First-principles data

[DFT-HSE06] 15R-silicon carbide, +0.8% equibiaxial strain in (11-20): lowest optical phonon frequency at Γ (imaginary shown as negative) = 168.7 cm-1
[BEEF-vdW] SnAg4Ni (space group C2/m, no. 12), in the unit cell of PdAg4Sn: DOS within ~0.2 eV of EF = 0.453 states/eV per atom
[DFT-PBEsol] ordered Mg0.5Hg0.5S (space group P-4m2, no. 115), under uniaxial strain of -1% in the [100] direction: lowest optical phonon frequency at Γ (imaginary shown as negative) = 49.82 cm-1
[HSE06+D3(BJ)] SrTl2O2 (space group R-3m), on the lattice of CaTl2O2: calculated bandgap = 2.25 eV
[DFT-PBEsol] InVO2 (space group R-3m, no. 166): enthalpy of formation = -1.76 eV atom⁻¹
[DFT-r2SCAN] NiRu5 (space group P-6m2, no. 187), at 10 GPa: atomic volume = 12.7 Å³/atom
[MS2] MgSr2Sb2 (space group P-3m1) (remark: doubtful: it includes the strain energy of another functional's geometry): enthalpy of formation = -0.70 eV atom⁻¹
[DD-RSH-CAM] ScYO2H2 (space group P-4m2, no. 115): calculated direct band gap = 5.763 eV
[DFT-r2SCAN] ZnRu2Ti3 (space group P4/mmm, no. 123): atomic volume = 14.7 Å³/atom
[PET-MAD-S 1.6 (machine-learned potential)] ordered Zr0.25Ti0.75Ag (space group P4mm, no. 99) (remark: without LO-TO splitting): ω_max(Γ) = 266 cm-1
[DFT-PBEsol] VTlK2Se4 (space group I-42m, no. 121), at 0.5 GPa: lowest optical phonon frequency at Γ (imaginary shown as negative) = 43.19 cm-1
[DFT-r2SCAN] Sc5Nb2O12 (space group C2/m), -1% biaxial strain in the (100) plane: DOS within ~0.4 eV of EF = 0.058 states/eV per atom, energy difference ΔE with respect to the unstrained lattice = 1.976 meV atom⁻¹, direction-averaged in-plane stress σip (positive for tension) = -2.832 GPa